crystal  space group  system  method  remark  result
ordered GaTe0.5Se0.5  -  free-standing 2D crystal, two monolayers stacked with a 180° twist, tellurium above gallium  DFT (LDA)  doubtful  electron affinity 4.77 eV
Co3N  P6322  -  MACE-MPA-0 (machine-learned potential)  -  formation energy 0.04 eV per atom